First-principles data

Calculations on an ultrathin sheet of In4TeSeS2 (space group Cm) (2 layers) with r²SCAN+D4 (remark: doubtful) yield an ionization potential of 5.66 eV.
With rev-vdW-DF2, we obtain for W substituting for Mo in 2H-MoSe2 (space group P63/mmc) (1 in 8) a ΔE_sub of 0.38 eV.
Calculations on P substituting for Si (site 5 of 9) in Ge7Si9 (space group Pm) (1 in 18) with PET-OMat-S (machine-learned potential) yield a ΔE_sub of 0.12 eV.
With rev-vdW-DF2, we obtain for ZrTa5C6 (space group P-3m1) a N(E) within ~0.4 eV of EF of 0.298 states/eV per atom.